First-principles data

Formula & Space group & Case & Method & Remark & Result \\
\hline
CaSn$_2$CdO$_4$ & Pm & at a pressure of 1.5 GPa & DFT-LDA & doubtful & hole effective mass (harmonic mean over directions) 1.810 m_0 \\
ordered AlSe$_{0.5}$S$_{0.5}$ & P2$_1$/m & - & DFT-LDA & - & hole effective mass (harmonic mean over directions) 0.451 m_0 \\
tetragonal PbO & - & (001) in-plane biaxial strain of +1.5% & rev-vdW-DF2 & doubtful & hole effective mass (harmonic mean over directions) 2.671 m_0 \\
Ca$_2$PbSnO$_6$ & C2/m & - & DFT (PBE) & - & hole effective mass (harmonic mean over directions) 1.591 m_0 \\
Ge$_5$Si$_9$ & R3m & -0.75% uniaxial deformation along [0001] & DFT (PBE) & - & hole effective mass (harmonic mean over directions) 0.152 m_0; strain-induced change in total energy 0.638 meV atom⁻¹; tension-positive uniaxial stress -1.220 GPa \\
GaAlS3 & R-3 & - & r2SCAN meta-GGA & - & hole effective mass (harmonic mean over directions) 0.652 m_0 \\
ScBAlN3 & P3m1 & - & r2SCAN meta-GGA & doubtful & hole effective mass (harmonic mean over directions) 0.690 m_0 \\
Sc$_2$GeSiO$_7$ & Cm & - & WC & doubtful & hole effective mass (harmonic mean over directions) 3.040 m_0 \\
ordered W$_{0.5}$Mo$_{0.5}$Te$_2$ & Pmmn & +1.5% axial strain along [001] at fixed cross-section & DFT-LDA & - & hole effective mass (harmonic mean over directions) 1.245 m_0 \\
Mg$_2$TiSnO$_6$ & R3 & (10-10) in-plane biaxial strain of -3.6% & LDA+U & doubtful & hole effective mass (harmonic mean over directions) 1.905 m_0 \\
Zr$_2$TiSiO$_8$ & I-4m2 & - & DFT (PBEsol) & doubtful & hole effective mass (harmonic mean over directions) 4.521 m_0 \\
rhombohedral Al4C3 & R-3m & +1.6% biaxial strain in the (0001) plane, other dimensions held & DFT (PBE) & - & hole effective mass (harmonic mean over directions) 0.689 m_0; strain-induced change in total energy 7.703 meV atom⁻¹; mean in-plane stress (negative in compression) 6.415 GPa \\
CuAlI3Br & Cm & - & DFT-LDA & - & hole effective mass (harmonic mean over directions) 0.801 m_0 \\
ordered Cd$_{0.5}$Zn$_{0.5}$SnO$_3$ & R3 & - & PBE+D3 & - & hole effective mass (harmonic mean over directions) 2.530 m_0 \\
Sc2InN3 & P-3m1 & - & DFT-LDA & - & hole effective mass (harmonic mean over directions) 0.392 m_0 \\
Pb2SnTiO6 & P21/c & - & DFT-LDA & - & hole effective mass (harmonic mean over directions) 0.692 m_0 \\
B6Sb & R-3m & - & r2SCAN meta-GGA & - & hole effective mass (harmonic mean over directions) 0.495 m_0 \\
Li$_8$HfO$_6$ & R-3 & (0001) in-plane biaxial strain of +3.6% & r2SCAN meta-GGA & - & hole effective mass (harmonic mean over directions) 1.312 m_0 \\
GeSiN$_2$O & Cm & -1.5% axial strain along [100] at fixed cross-section & DFT (PBE) & doubtful & hole effective mass (harmonic mean over directions) 3.284 m_0 \\
Sc$_5$AlN$_6$ & P-6m2 & - & DFT (PBEsol) & - & hole effective mass (harmonic mean over directions) 0.356 m_0; Voigt–Reuss–Hill shear modulus 73.31 GPa; polycrystalline Young's modulus (Hill) 192.9 GPa; Poisson's ratio from the Hill-averaged bulk and shear moduli 0.316 \\
ordered Hf$_{0.75}$Zr$_{0.25}$O$_2$ & Pm-3m & - & DFT (PBEsol) & - & hole effective mass (harmonic mean over directions) 0.708 m_0 \\
NaPBr$_4$ & Cmcm & - & PBE+D3(BJ) & - & hole effective mass (harmonic mean over directions) 1.481 m_0 \\
Ta$_2$O$_5$ & Pmmn & (100) in-plane biaxial strain of -1.5% & r²SCAN+D3(BJ) & - & hole effective mass (harmonic mean over directions) 2.134 m_0 \\
BiAs$_3$Se$_3$Te$_3$ & - & 2D form & r2SCAN meta-GGA & - & hole effective mass (harmonic mean over directions) 0.368 m_0 \\